DFT results

- tetragonal AlAu<sub>2</sub>BaGa [I-4m2]: DFT-PBEsol formation energy from the elements -0.60 eV per atom
- vacancy-ordered double perovskite Rb2HfCl6 [Fm-3m]: mBEEF formation energy from the elements -2.28 eV per atom
- monoclinic CuGaMgSe<sub>3</sub> [Cm]: DFT-PBEsol formation energy from the elements -0.68 eV per atom
- tetragonal Al<sub>4</sub>As<sub>3</sub>GaN<sub>2</sub> [I-4m2]: DFT-r2SCAN formation energy from the elements -0.62 eV per atom
- tetragonal Al<sub>2</sub>TaV [P4/mmm]: DFT-HSE06 formation energy from the elements -0.28 eV per atom
- HfNb2Si2C5 [P3m1]: r2SCAN+D3(BJ)-ATM formation energy from the elements -0.12 eV per atom
- tetragonal MnPd<sub>2</sub>Pt [P4/mmm]: DFT-PBEsol formation energy from the elements -0.23 eV per atom
- monoclinic N<sub>3</sub>NbVZr [Cm]: DFT-HSE06 (remark: doubtful: it includes the strain energy of another functional's geometry) formation energy from the elements -1.23 eV per atom
- rhombohedral Hg<sub>3</sub>MgS<sub>3</sub>Se [R3m]: DFT (LDA) formation energy from the elements -0.54 eV per atom
- CdBe3Te4 [Pmm2]: DFT-r2SCAN formation energy from the elements -0.45 eV per atom
- tetragonal AuCuSn [I4/mmm]: DFT (LDA) formation energy from the elements -0.13 eV per atom
- tetragonal Al<sub>2</sub>AsInP<sub>2</sub> [I-4m2]: PET-OMAD-S (machine-learned potential) formation energy from the elements -0.39 eV per atom
- monoclinic Ba<sub>3</sub>Sn<sub>16</sub>Sr<sub>5</sub> [Pm]: mBEEF (remark: doubtful: it includes the strain energy of another functional's geometry) formation energy from the elements -0.51 eV per atom
- InSb3SSe5 [Cm]: r2SCAN+D3(BJ) formation energy from the elements -0.39 eV per atom
- monoclinic O<sub>3</sub>Pt<sub>2</sub>S<sub>3</sub>Si<sub>2</sub> [Cm]: r2SCAN+rVV10 formation energy from the elements -1.21 eV per atom
- Mo3S3SeTe2 [Cm]: DFT-r2SCAN (remark: doubtful: it includes the strain energy of another functional's geometry) formation energy from the elements -0.70 eV per atom
- TiCoZn [Cmcm]: DFT-PBEsol formation energy from the elements -0.34 eV per atom
- tetragonal LaPb<sub>2</sub>PdSi [I4mm]: DFT-PBEsol formation energy from the elements -0.45 eV per atom
- hexagonal Cl<sub>2</sub>FLa [P6<sub>3</sub>/mmc]: rVV10 formation energy from the elements -3.20 eV per atom
- orthorhombic Ag<sub>2</sub>AlCu [Pmmm]: DFT (LDA) formation energy from the elements -0.04 eV per atom
- orthorhombic Ag<sub>2</sub>Au<sub>2</sub>CaSi<sub>4</sub>Sr [C222]: mBEEF formation energy from the elements -0.41 eV per atom
- Sc2InAlN4 [Pm]: DFT-r2SCAN formation energy from the elements -1.37 eV per atom
- orthorhombic Ag<sub>3</sub>Ba<sub>2</sub>Ga [Pmm2]: r2SCAN+SOC formation energy from the elements -0.32 eV per atom
- monoclinic CaKRbSe<sub>4</sub>Zn<sub>2</sub> [Cm]: DFT-PBEsol formation energy from the elements -1.18 eV per atom